α-Al2O3 (R-3c), H on O's site, charge -2, 1 unpaired electron, H relaxed off the site, like an interstitial beside a vacancy
functional: r²SCAN
off-centre shift of hydrogen relative to the lattice site: 1.25 Å